Calculated properties

Formula, Symmetry, Functional, Volume [A^3/atom]
Sc5Au4Sn, P4/mmm, r²SCAN, 20.1
tetragonal CrCs2I4, #139, r2SCAN+U+rVV10, 43.8